Calculated properties

the 180° domain wall on the (31-40) plane in wurtzite ZnO (an IDB* with a kink every 3½ cells, whose step moves those kinks, at +5% biaxial strain across the polar axis) was studied in r2SCAN+rVV10, where its mean bond length d_av of Zn away from the domain wall equals 2.003 angstrom, its average bond length of Zn at the domain wall equals 2.008 angstrom and its average Zn bond length at the saddle point of domain-wall motion equals 2.012 angstrom. the 180° domain wall on the (10-10) plane in wurtzite Zn0.667Mg0.333O (the zigzag inversion boundary IDB*, one random arrangement of 216 sites) was studied in r2SCAN+rVV10, where its mean bond length d_av of Zn away from the domain wall equals 1.971 angstrom, its mean bond length d_av of Mg away from the domain wall equals 1.961 angstrom, its average bond length of Zn at the domain wall equals 1.970 angstrom and its average bond length of Mg at the domain wall equals 1.958 angstrom. Within r2SCAN+rVV10, the 180° domain wall on the (11-20) plane in wurtzite ZnSe (the armchair inversion boundary, at -3% biaxial strain across the polar axis) is found to have a mean bond length d_av of Zn away from the domain wall of 2.412 angstrom, an average bond length of Zn at the domain wall of 2.406 angstrom and an average Zn bond length at the saddle point of domain-wall motion of 2.398 angstrom. Within r2SCAN+rVV10, the 180° domain wall on (10-10) in wurtzite Zn0.583Mg0.417O (the zigzag inversion boundary IDB*, one random arrangement of 216 sites) is found to have a mean bond length d_av of Zn away from the domain wall of 1.973 angstrom, a mean bond length d_av of Mg away from the domain wall of 1.962 angstrom, an average bond length of Zn at the domain wall of 1.972 angstrom and an average bond length of Mg at the domain wall of 1.958 angstrom. the 180° domain wall on the (10-10) plane in wurtzite Zn0.917Be0.083O (the zigzag inversion boundary IDB*, one random arrangement of 216 sites) was studied in r2SCAN+rVV10, where its mean bond length d_av of Zn away from the domain wall equals 1.965 angstrom, its mean bond length d_av of Be away from the domain wall equals 1.687 angstrom, its average bond length of Zn at the domain wall equals 1.962 angstrom and its average bond length of Be at the domain wall equals 1.680 angstrom. Within r2SCAN+rVV10, the 180° domain wall on the (10-10) plane in wurtzite Zn0.833Mg0.167O (the zigzag inversion boundary IDB*, one random arrangement of 216 sites) is found to have a mean bond length d_av of Zn away from the domain wall of 1.969 angstrom, a mean bond length d_av of Mg away from the domain wall of 1.959 angstrom, an average bond length of Zn at the domain wall of 1.967 angstrom and an average bond length of Mg at the domain wall of 1.956 angstrom. Within r2SCAN+rVV10, the 180° domain wall on the (10-10) plane in wurtzite ZnS (the zigzag inversion boundary IDB*, at -4% biaxial strain across the polar axis) is found to have a mean bond length d_av of Zn away from the domain wall of 2.287 angstrom, an average bond length of Zn at the domain wall of 2.278 angstrom and an average Zn bond length at the saddle point of domain-wall motion of 2.258 angstrom. the 180° domain wall on (21-30) in wurtzite Zn0.500Mg0.500O (an IDB* with a kink every 2½ cells, whose step moves those kinks, one random arrangement of 216 sites) was studied in r2SCAN+rVV10, where its mean bond length d_av of Zn away from the domain wall equals 1.974 angstrom, its mean bond length d_av of Mg away from the domain wall equals 1.962 angstrom, its average bond length of Zn at the domain wall equals 1.973 angstrom and its average bond length of Mg at the domain wall equals 1.960 angstrom.